| compound | system | theory | remark | result |
|---|---|---|---|---|
| solid In(C9H19N2)2Cl (C9H19N2 has SMILES CCC(=NC(C)C)[N-]C(C)C) | molecular crystal, space group C2/c, 2 formula units per primitive cell, hypothetical packing copied from the Al analogue | rev-vdW-DF2 | - | average indium–chlorine bond length 2.428 Å; average indium–nitrogen bond length 2.227 Å; shortest non-bonded Cl...H distance between molecules 2.68 Å; shortest non-bonded C...H distance between molecules 2.71 Å; shortest intermolecular hydrogen–hydrogen contact distance 2.25 Å; shortest non-bonded In...C distance between molecules 4.33 Å |
| substitutional Si on Mo sites at the MoSi2(110)/TiN(111) interface (tetragonal MoSi2, Ti-terminated TiN) | one antisite atom per 0.71 nm², matched at 4:9 surface cells, rotated by 0.1°, TiN strained by 0.9% and 0.6% | PBEsol | the same calculation in r2SCAN missed its lab check; an idealized interface, with no sites tried inside the TiN; the conductor would break within itself first | Rice–Wang ΔW_sep per antisite atom, antisite on the MoSi2 fracture surface (negative = embrittling) -0.55 eV |